| formula | space group | theory | calculated bandgap energy [eV] |
|---|---|---|---|
| AgCu7 | P4/mmm | HSE12s | 0.00 |